Compound & Case & Method & Remark & Result \\
\hline
Langmuir–Hinshelwood step HI* + F* → HF* + I* on the (111) surface of Rh precovered with 11.9 F per nm² & 1.01 nm² cell & rev-vdW-DF2 & not checked against measurements; an adsorbed state may be short-lived & Δ_rE for separately adsorbed species -2.89 eV \\
GaN (space group P63mc) doped with 1.2×10²¹ cm⁻³ Zr (2.78% of the Ga sublattice) & periodic array of neutral dopants, at the undoped r2SCAN lattice & DFT (r2SCAN) & the same calculation in HSE06 missed its lab check & Δm*_opt/m*_opt due to SOC (rigid-band undoped host, same electron count) 0.0 % \\
polar orthorhombic (Pca21) ZrO2 with Be on 3.12% of the cation sites and compensating vacancies on 1.56% of the O sites & clamped to the polar phase's (001) plane at -2% biaxial strain, in its own lowest orientation, one quasi-random Zr31BeO63 cell & r2SCAN+rVV10 & not checked against measurements & pseudocubic short-axis length 4.976 Å; b_pc (a_pc ≤ b_pc ≤ c_pc) 5.164 Å; max(a_pc, b_pc, c_pc) 5.265 Å \\
vacant arsenic site near the boundary between the HfO2 overlayer and indium-terminated InAs(001) & 1.9 Å into the InAs from interface 1, the upper cation-terminated (001) face of InAs against HfO2, at a site bonded to 4 In & hybrid DFT (HSE06) & one site in one model; this method missed its lab check & isotropic hyperfine coupling constant A_iso of the 115In nucleus with the most spin density, charge state 0 2091.8 MHz \\
(0001)-oriented β-Si3N4 with surface concentrations of 6.0 × 10¹⁴ NH2/cm² and 6.0 × 10¹⁴ NH/cm² & intact adsorbed Ta(NtBu)(NEt2)3, coverage 0.67 per nm² & r2SCAN on r2SCAN+rVV10 geometries & - & change in vacuum level on adsorption (after minus before) -0.05 eV \\
isolated Hf adatom on Pd(100) & - & transition-state theory on RPBE with PBEsol's prefactor & the same calculation in r2SCAN+rVV10 missed its lab check on barriers; the program warned about an electronic state; the slab's magnetism may be an artefact & k_hop per path along the easiest direction (T = 25 °C) 9.3e-11 s⁻¹; k_hop per path along the easiest direction (T = 100 °C) 3e-06 s⁻¹; k_hop per path along the easiest direction (T = 250 °C) 0.40 s⁻¹; k_hop per path along the easiest direction (T = 400 °C) 280 s⁻¹ \\
ZrCl4/TiC(100) adsorption system with a bare substrate & coverage 0.82 per nm², intact & rev-vdW-DF2 & the same calculation in r2SCAN+rVV10 missed its lab check & E_ad (negative values indicate attraction to the surface) -2.62 eV \\
gas-phase reaction e + CoCl(CO)3 → Co(CO)3 + Cl⁺ + 2e & - & CCSD(T)//ωB97X-D3(BJ) & not checked against measurements; some of this molecule's thresholds have a large triples correction; a ground state's spin is unsure; spin-contaminated & minimum energy thermochemically required for the reaction at 0 K 16.39 eV \\